PtPdNi₃ (C2/m, no. 12), Ag_Pd center, on 1 of 6 sublattice sites
functional: PBEsol
DOS within ~0.4 eV of EF: 1.453 states/eV per atom
electron spin polarization in an energy window around EF: -53.61 %
net spin magnetisation per cell: 15.88 μ_B
maximum spin magnetic moment on a single atom: 0.784 μ_B

Ba2Sn2Sb3 (P-1)
functional: optB88-vdW
DOS within ~0.4 eV of EF: 0.352 states/eV per atom

Sr₃Si₅ (P31m, no. 157), neutral V_Si center (8-fold site), 48 atoms per supercell
functional: HSE06
DOS within ~0.4 eV of EF: 0.239 states/eV per atom

Ta₃NbS₈ (R3̄m, no. 166)
functional: r2SCAN+D3(BJ)
DOS within ~0.4 eV of EF: 0.472 states/eV per atom
energy of mixing ΔE_mix (reference states: TaS₂ and NbS₂, both in space group R3̄m): -2.544 meV atom⁻¹

Ta₅Si₃N (P6₃/mcm, no. 193), neutral V_Ta center (8-fold site), 36 atoms per supercell
functional: HSE06
DOS within ~0.4 eV of EF: 0.310 states/eV per atom

Mg₃GaSn₄ (Pmmm, no. 47)
functional: optB88-vdW
remark: doubtful
DOS within ~0.4 eV of EF: 0.426 states/eV per atom

La₂TiRh₄Si₃ (C222, no. 21), As_Si center (4-fold site), on 1 of 9 sublattice sites
functional: PBEsol
DOS within ~0.4 eV of EF: 0.657 states/eV per atom

Ta₃Ti₂V₂C₇ (R3̄m, no. 166)
functional: r2SCAN-L
DOS within ~0.4 eV of EF: 0.366 states/eV per atom

Bi2Te3-type indium(III) telluride, Au_In center, 25% Au doping
functional: MS1
DOS within ~0.4 eV of EF: 0.389 states/eV per atom

melanothallite (Cu₂OCl₂)
functional: PBEsol
DOS within ~0.4 eV of EF: 0.681 states/eV per atom

VNi₂Si₃ (R3m, no. 160), Ge_Si center (site 2 of 3), on 1 of 12 sublattice sites
functional: r²SCAN
DOS within ~0.4 eV of EF: 0.496 states/eV per atom

Pt3Ni4Ge4 (P3m1), Pd substituting for Pt (14-fold site), 1 in 9
functional: HSEsol
DOS within ~0.4 eV of EF: 0.310 states/eV per atom